DFT results

Pt2NiSc3 (P-3m1), (10-10) face, without spin polarization by r2SCAN meta-GGA → surface energy per unit area 1.49 J/m²
Nb2ZrS7 (P21/m), (001) face by r2SCAN+rVV10 → surface energy per unit area 0.19 J/m²